Simulation summary

calcium magnesium nitride [P-3m1, trigonal], Ca antisite on the Mg site
functional: DD-RSH-CAM
(+/0) defect level above the top of the valence band: 0.42 eV
(+/0) defect level below the bottom of the conduction band: 3.25 eV

c-boron nitride, S atom occupying a N lattice site
functional: HSE06 hybrid DFT
remark: further charges may be stable
(+/0) defect level above the top of the valence band: 5.69 eV
(+/0) defect level below the bottom of the conduction band: 0.11 eV
measured: BN (cubic, F-43m): defect level below the conduction band 0.32 eV (single crystal, for S, donor, activation energy)

MgBeSn2P4 [I-4], Be vacancy
functional: r²SCAN with HSE06 band edges
(2+/+) defect level above the top of the valence band: 0.38 eV
(2+/+) defect level below the bottom of the conduction band: 1.50 eV
(+/0) defect level above the top of the valence band: 0.68 eV
(+/0) defect level below the bottom of the conduction band: 1.20 eV
(0/2−) defect level above the top of the valence band: 1.03 eV
(0/2−) defect level below the bottom of the conduction band: 0.85 eV

KCu4AsS4 [P21], Cu on K's site
functional: DD-RSH-CAM
(0/2−) defect level above the top of the valence band: 2.23 eV
(0/2−) defect level below the bottom of the conduction band: 0.55 eV